1. Ag2Mg3Li3 [Amm2], +1% biaxial strain in the (001) plane: PBEsol average volume per atom 18.2 A^3/atom
2. AlAuAsBr [R3m]: PBEsol+D3(BJ) effective mass of electrons 0.14 m_e
3. NiPtSi2 [Pmn21], -0.5% uniaxial strain along [010]: AM05 calculated band gap 0.00 eV
4. Sn4Si4C5Ge3 [P3m1], +1.2% biaxial strain in the (0001) plane: rev-vdW-DF2 lattice parameter a 3.488 Å, unit cell dimension c 26.85 Å, density ρ 5.077 g cm⁻³, avg. NN distance rNN 2.111 Å, shortest center-to-vertex distance in the Sn coordination polyhedron 2.149 Å, largest Sn–ligand distance in the first coordination shell 2.404 Å